Simulation summary

| Formula | Space group | System | Method | Remark | Result |
|---|---|---|---|---|---|
| F_i in the Mo(110)/a-SiO₂/Mo(110) stack with 1.8 excess O per nm² | - | interface #1, 1.7 Å from the electrode's outermost atomic layer, 8.9×10¹³/cm² | r²SCAN | one site in one model | number of Bader electrons that the electrode gains from the defect -0.69; length of the F atom's shortest bond, to Mo 2.14 Å; Bader charge of the F atom -0.73 e |
| amorphous 1:1:4 indium-gallium-zinc oxide | - | O atom (bonded to 1 In and 3 Zn at 1.93 to 2.16 Å), defect-free, melt-quenched sample 2 | LAK on r²SCAN geometries | such values missed their lab check; a learned potential made the glass | quadrupole coupling C_Q of ¹⁷O -1.93 MHz |
| amorphous In-Ga-Zn oxide (In:Ga:Zn = 5:1:6) | - | In atom (bonded to 4 O; to 5 O without the defect; 3.24 Å from the defect) at an O vacancy (charge +2; the missing O was bonded to 3 In; nearest metals In at 2.3 Å, In at 2.5 Å, In at 3.0 Å, In at 3.2 Å and In at 3.3 Å) | r²SCAN | such values missed their lab check, which had only other elements; a learned potential made the glass; includes a lasting rearrangement of the glass | quadrupole coupling C_Q of ¹¹⁵In -177 MHz; field-gradient asymmetry η 0.89 |
| aqueous-phase reaction of HF₂⁻ with SiH₂(OH)-SiH₂SiH₃ (Si cluster model) that breaks the Si-Si bond | - | 3 additional explicit water molecules, 1 M etchant, associative mechanism | ωB97M-V/C-PCM//B3LYP-D4 | this method missed its lab check | Gibbs energy of the reactant complex relative to the separated reactants (25 °C) 24.6 kJ/mol; Gibbs energy of the first transition state relative to the separated reactants (Si-F forms, 25 °C) 47.1 kJ/mol; Gibbs energy of the first intermediate relative to the separated reactants (adduct, 25 °C) 27.3 kJ/mol; Gibbs energy of the second transition state relative to the separated reactants (Si-Si breaks, 25 °C) 53.4 kJ/mol; Gibbs energy of the second intermediate relative to the separated reactants (with the bond broken and a new group on the center, 25 °C) 36.9 kJ/mol; Gibbs energy of the third transition state relative to the separated reactants (2 H transfers, 25 °C) 46.1 kJ/mol |
| amorphous 2:3:1 indium-gallium-zinc oxide | - | In atom (neighbours O at 2.09, 2.16 and 2.17 Å; nearest metal Zn at 3.15 Å; 2.15 Å from the defect) with the most spin in its sphere at an O vacancy holding one H (charge 0; as H on metal; the missing O was bonded to 2 Ga and 1 Zn; nearest metals Zn at 2.1 Å, In at 2.1 Å, In at 2.5 Å, Ga at 3.2 Å and Ga at 3.6 Å) | LAK on r²SCAN geometries | a learned potential made the glass; this form is never the stable one in HSE06 | net s spin on the atom (in its PAW sphere) 0.195 electrons; net p spin on the atom (in its PAW sphere) 0.089 electrons; net d spin on the atom (in its PAW sphere) -0.008 electrons |
| In-Zn-O in the amorphous phase (In:Zn at. ratio 5:1) | - | O atom (bonded to 3 In; 3.25 Å from the defect) at an O vacancy holding one H (charge -1; as H on metal; the missing O was bonded to 3 In; nearest metals In at 1.9 Å, In at 2.0 Å, In at 2.4 Å, In at 2.7 Å and Zn at 4.0 Å) | LAK on r²SCAN geometries | such values missed their lab check; a learned potential made the glass; the structure isn't a minimum in HSE06; it may ionize in a larger cell; metals trap two of the electrons, and in HSE06 such forms are almost never as stable as charge +1 | quadrupole coupling C_Q of ¹⁷O 4.63 MHz |
| Sn single atom + V_S(top) in free-standing 1H-WS₂ monolayer | - | - | RPBE on r²SCAN+rVV10 geometries | the same calculation in r2SCAN+rVV10 missed its lab check | binding energy (at its deepest site, against the free atom, positive if bound) 2.13 eV; energy relative to the free atom (at the transition state for passing through) 5.99 eV; energy relative to an adatom on the pristine sheet (at its deepest site) -1.66 eV; energy relative to an adatom on the pristine sheet (at the transition state for passing through) 6.46 eV |
| H interstitial inside the layer of free-standing monolayer 2H-MoS₂ | - | - | r²SCAN+rVV10 | the same atoms are lower as another defect; such values missed their lab check | transition level above valence band (+1/0) 1.22 eV; transition level below conduction band (+1/0) 0.55 eV; transition level relative to the vacuum level (+1/0) -4.94 eV |
| gas-phase reaction ReCp(C2H4)(CO)2 → ReCp(CO)2 + C2H4 | - | - | a collision-limit estimate on CCSD(T)//PBE0-D3(BJ) | not checked against measurements | log10 of an upper bound on the high-pressure rate constant in s⁻¹ (200 °C) -5.2; log10 of an upper bound on the high-pressure rate constant in s⁻¹ (300 °C) -1.1; log10 of an upper bound on the high-pressure rate constant in s⁻¹ (400 °C) 1.8 |
| fluorinated α-Al₂O₃ (0001) surface with an F coverage of 15.3 nm⁻² | - | reaction Al(OCH3)2* + F* + Si(CH3)3(OCH3)(g) → Al(OCH3)3* + SiF(CH3)3(g) at a top Al atom (originally bonded to 3 O and 3 F), A = 1.37 nm² per surface cell | r²SCAN+rVV10 | not checked against measurements; a state may be metastable | reaction energy of the ligand's uptake -0.06 eV |
| low quartz (silicon(IV) oxide) | - | Ag at the Si position, minimum-energy configuration at every charge state | HSE | the supercell may bias an open shell's anisotropy; not checked against measurements | slope of the formation energy with tensile biaxial strain in the (001) plane (charge -2, Fermi level at the valence band top) -112 meV/%; slope of the formation energy with tensile strain under uniaxial stress along [100] (charge -2, Fermi level at the valence band top, minimum over orientations) -68 meV/%; slope of the formation energy with tensile strain under uniaxial stress along [100] (charge -2, Fermi level at the valence band top, maximum over orientations) -25 meV/% |
| the gas-phase dissociative ionization e⁻ + Sn(NEtMe)2 → Sn(NEtMe)⁺ + NEtMe + 2 e⁻ | - | - | PBE0-D3(BJ)//ωB97X-D3(BJ) | not checked against measurements | thermochemical threshold energy at 0 K 8.53 eV |
| a free-standing (-101) film of 8 cation layers cut from monoclinic (P21/c) Hf0.5Zr0.5O2 | - | Hf and Zr in alternate planes, with 3 × (O replaced by NH) on each face per 35 Å² cell | LDA on r²SCAN+rVV10 geometries | not checked against measurements; sensitive to the arrangement of H | magnitude of the difference between its faces' vacuum levels 0.01 eV |
| W(C₆H₆)₂(g)/Si₂H₆(g) process that deposits one formula unit of solid WSi₂ and evolves 6 C₂H₂(g) and 3 H₂(g) | - | - | optB88-vdW//rev-vdW-DF2 | this method missed its lab check, putting depositions too far uphill | electronic reaction energy 10.33 eV; reaction free energy with each gas at 1 bar (200 °C) 4.60 eV; reaction free energy with each gas at 1 bar (300 °C) 3.54 eV; reaction free energy with each gas at 1 bar (400 °C) 2.46 eV |
| monoclinic hafnium dioxide | P2₁/c | pair made of F at the O position and F at the O position, charge -1, spin 1/2, on the O site with 3 Hf at a mean 2.08 Å and the O site with 3 Hf at a mean 2.08 Å, about C1 symmetry, nucleus: O with 4 Hf at 2.13 to 2.19 Å, 2.18 Å from the atom with the most spin | r²SCAN on HSE06 geometries | in a test radical the isotropic part was over 25% off the all-electron value | isotropic ¹⁷O hyperfine coupling a -11.7 MHz; axial ¹⁷O hyperfine coupling b (A∥ = a + 2b) -5.93 MHz |
| gaseous Ga(EtCp)Me2⁺ | - | doublet, rearranged, cation of: (ethylcyclopentadienyl)dimethylgallium | ωB97X-D3(BJ) | - | Hirshfeld charge on the Ga atom 0.57 e; Hirshfeld spin population on the Ga atom 0.02 |
| amorphous Si₃N₄ with 4.3 NH₂ and 4.3 NH per 100 Å² of surface | - | MoOF4 adsorbed on a full inhibitor layer of acetic acid (bound by AcOH + NH2* → C2H3O2* + NH3; 4.3 per nm²), less one molecule per cell,, slab cell with a surface area of 1.16 nm² | optB88-vdW//r²SCAN+rVV10 | not checked against measurements; one patch of a glass that a learned potential made; the slab has a lower form | molecular adsorption energy (negative if bound) -1.25 eV |
| pristine Ru(0001) | - | reaction HfCpCl3 → C5H4Cl3Hf* + H* (by C-H scission; HfCpCl3 = trichloro(cyclopentadienyl)hafnium) at a full inhibitor layer of butanethiol (bound by BuSH → C4H9S* + ½ H2; 5.7 per nm²), 1.57 nm² slab cell, gas phase at 10 Pa | transition-state theory on r²SCAN+rVV10 | not checked against measurements; from a constrained structure, not a true saddle; the inhibitors move aside, over an unknown barrier; with estimated vibrations | log10 of the prefactor of the reaction from the adsorbed state in s⁻¹ (250 °C) 12.0; log10 of the rate constant of the reaction from the adsorbed state in s⁻¹ (250 °C) -37.6 |
| Y₂Si₂O₇ glass | - | reaction Si-O + H2O → Si-OH + H-O of one molecule with one Si-O bond, at one 1.66 Å bond picked as typical, with the attacked Si bonded to 4 O, and the leaving O to 1 Si and 2 Y at angles of 99° and 126° to the bond, with the molecule beside it, before it reacts | r²SCAN+rVV10 | a learned potential made the glass; other bonds change too | distance from the attacked Si to the leaving O 1.70 Å; distance from the attacked Si to the molecule's O 2.84 Å; distance from the molecule's O to the transferred H 1.03 Å; distance from the leaving O to the transferred H 1.46 Å |
| Al(N(CH3)2)2 adsorbed on Al-terminated θ-CuAl2(001) | - | - | optB88-vdW//rev-vdW-DF2 | the same calculation in rev-vdW-DF2 missed its lab check | formation energy (against Al(s), CH4(g), NH3(g) and H2(g)) 1.13 eV |
| elemental silicon-I | - | pair made of a monovacancy and interstitial Cl, minimum-energy configuration at every charge state | HSE | the spin is unsure | relaxation volume (charge 0) 12.2 Å³; slope of the formation energy with tensile biaxial strain in the (001) plane (charge 0, minimum over orientations) -96 meV/%; slope of the formation energy with tensile biaxial strain in the (001) plane (charge 0, maximum over orientations) -91 meV/%; slope of the formation energy with tensile strain under uniaxial stress along [110] (charge 0, minimum over orientations) -62 meV/%; slope of the formation energy with tensile strain under uniaxial stress along [110] (charge 0, maximum over orientations) -28 meV/% |
| lanthanum palladium silicide (LaPd₂Si₂) | I4/mmm | - | RPBE | not checked against measurements | electron-phonon coupling constant λ 0.392; transport electron-phonon coupling constant λ_tr (along a) 0.469; transport electron-phonon coupling constant λ_tr (along c) 0.369; logarithmic average phonon energy ω_log 14.6 meV |
| O/TiN(111) (1 ML in bulk-continuation N sites, 1/3 of the O present as OH) | - | C atom (in C3H9Si; bonded to 3 H and Si; one of 3 alike) of the adsorbed product of the step O-H* + SiMe3(NMe2) → O-SiMe3* + HNMe2, coverage = 1.08/nm2 | RPBE ΔSCF on r²SCAN+rVV10 geometries | its lab check passed, but had no case like this; an idealized termination; the product may have lower forms; the hole is probably overscreened in this small cell | core-level C 1s binding energy (from the Fermi level, calibrated to one measured line) 284.52 eV |
| carbon interstitial in the subsurface region of NbSi₂(101̄2) (Si-terminated) | - | energetically most favourable site 2.15–4.3 Å into the slab, at 1.0 C atoms per square nanometre | rev-vdW-DF2 | - | largest displacement of a host atom 0.34 Å; strain energy of the host lattice 1.27 eV |